Calculated properties

Ti2NTe in Pmm2, No. 25 (with the lattice vectors of Hf2NTe) was studied in DFT (LDA), where its total magnetic moment per atom equals 0.0 μB per atom.
Within PET-OMat-S+D3(BJ) (machine-learned potential), ordered In0.5Ga0.5Se0.5Te0.5 in P-6m2, No. 187 ((0001) biaxial strain, ε = -0.5%) is found to have a cell volume per atom of 29 Å³/atom.